Simulation summary

Q: What does AM05 give for Pb substituting for Na in Na2Ti6O13 (C2/m) (1 in 4) (remark: doubtful: it includes the strain energy of another functional's geometry)?
A: The ΔE_sub is 2.2 eV.